Calculated properties

[r2SCAN+rVV10] α-cristobalite SiO2(101) with 4.9 single silanols per nm², surface Si atom (bonded to 3 O, and to O of the adsorbate; 1.4 Å below the adsorbate-free surface's top heavy atom) beside the adsorbed product of the step OH* + CF3COOH → O2CCF3* + H2O, coverage 0.61 per nm² (remark: the product may have lower forms): Si-O bond length (min) = 1.60 Å, longest Si–O bond length = 1.61 Å, silicon–oxygen bond distance to the adsorbate = 1.67 Å